According to PBEsol, Fe<sub>2</sub>ZrSi<sub>2</sub> in I4/mmm has a DOS within ~0.2 eV of E<sub>F</sub> of 0.753 states/eV per atom, a free-carrier plasma energy averaged over all directions of 4.128 eV, an ab-plane unscreened plasma frequency of 3.696 eV, a bare c-axis plasma frequency ω<sub>p</sub>,c of 4.877 eV, a mean ρ<sub>0</sub> × λ over crystal directions of 11.25 10⁻¹⁶ Ω m² and a product of resistivity and electron mean free path in the ab plane of 12.52 10⁻¹⁶ Ω m². At the PBEsol level, AlNbO<sub>4</sub> in Pmn2<sub>1</sub> shows a computed band gap of 2.55 eV. According to r2SCAN, TlVC₂ (thallium vanadium carbide) in R3m (remark: doubtful: it includes the strain energy of another functional's geometry) has an enthalpy of formation of 0.84 eV/atom. According to PET-OMAD-S+D3(BJ) (machine-learned potential), W4Se7S in Cm (-1% biaxial strain in the (001) plane) has a mean atomic volume of 18.3 Å³/atom. At the PET-OMat-S (machine-learned potential) level, SnZnSSe in P-6m2 (remark: doubtful: it includes the strain energy of another functional's geometry) shows an enthalpy of formation of -0.37 eV/atom. At the PBEsol level, Sc<sub>3</sub>Ge<sub>2</sub>N<sub>3</sub>O<sub>4</sub> in I-4m2 (same cell size and shape as Sc<sub>3</sub>Si<sub>2</sub>N<sub>3</sub>O<sub>4</sub>) (remark: doubtful) shows a hole effective mass m<sub>h</sub>* harmonically averaged over directions of 1.080 mₑ. At the PBEsol level, Ti3Co2NiSi3 in Amm2 (+3% uniaxial strain along [100]) shows a d<sub>max</sub> from Ti to its first coordination shell of 3.066 Å and a ⟨ε<sub>⊥</sub>⟩ of -0.909 %. According to r2SCAN, BaReO3 in Pm-3m has a DOS within ~0.2 eV of E<sub>F</sub> of 0.596 states/eV per atom. At the PBE level, Sc<sub>2</sub>Ga<sub>3</sub>AlN<sub>6</sub> in P2/m shows a mean atomic volume of 10.2 Å³/atom. According to PBEsol, orthorhombic perovskite BaTiO<sub>3</sub> has an enthalpy of formation of -3.22 eV/atom. As measured, BaTiO3 (P4mm) has a formation enthalpy of -1659.8 kJ/mol (298 K). According to PBE+D3(BJ), VPtSSe<sub>3</sub> in P3m1 has a lattice parameter along the a axis of 3.581 Å, a unit-cell edge length c of 10.48 Å, a density of 7.348 g/cm^3, a mean NN distance of 2.470 Å, a shortest bond length from Se to its first coordination sphere of 2.487 Å and a d<sub>max</sub> from Se to its first coordination shell of 2.549 Å. According to r2SCAN+SOC, BaPbHf<sub>2</sub>O<sub>6</sub> in P4/mmm ((001) in-plane biaxial strain of -2.4%) has a m<sub>e</sub>* of 0.86 mₑ.